First-principles data

formula; case; functional; remark; dissociation energy at 0 K [eV]
dissociation of gas-phase C₂H₅F⁺ into CH₃CHF⁺ and H; parent molecule: fluoroethane; ωB97M-V//ωB97X-D3(BJ); not checked against measurements; 0.61
gas-phase dissociation SiH3(StBu)⁻ → SiH2(StBu) + H⁻; -; ωB97M-V//ωB97X-D3(BJ); "not checked against measurements; the ion is at best metastable"; 2.43
gas-phase dissociation Al(Me-amd)⁻ → Al⁻ + Me-amd; Me-amd: N,N'-dimethylacetamidinato; ωB97M-V//ωB97X-D3(BJ); "not checked against measurements; the ion is at best metastable; a dipole-bound anion wouldn't show in this basis"; 3.63
gas-phase dissociation GaH(NMe3)⁺ → GaH + NMe3⁺; -; ωB97M-V//ωB97X-D3(BJ); not checked against measurements; 1.59